Calculated properties

Within r2SCAN meta-GGA, a Se-for-W substitution (SeW) in As2 W1 (C2/m) (1-in-12 replacement) is found to have a lattice constant a of 9.172 Å, a lattice constant b of 3.462 Å, a lattice constant c of 7.622 Å, a mean distance from the doped site to its 11 nearest neighbours of 3.050 Å and a change in volume per atom of 2.658 %.
Within r2SCAN meta-GGA, Ti substituting for V (site 2 of 2) in Sc3VO6 (R-3) (1 in 4) is found to have a theoretical widest gap near the Fermi level of 2.737 eV and a theoretical gap between filled and empty levels of 0.079 eV.
Within DFT-LDA, a (10-11)-oriented surface of Mg1 O3 Zr1 (R-3) (8.8 Å thick film) is found to have an electron affinity of 3.0 eV.
A (100)-oriented surface of Nd1 Pt1 (Cmcm) (5.8 Å thick film) was studied in MACE-MPA-0 (machine-learned potential), where its surface energy equals 1.1 J/m2.